## magnesium monoxide (Fm-3m, cubic), magnesium-site scandium, defect charge of +1
PBEsol results
distance from Sc to O (the 6 nearest O): 2.10 Å
stretching force constant between Sc and O (the 6 nearest O): 3.6 eV/Å²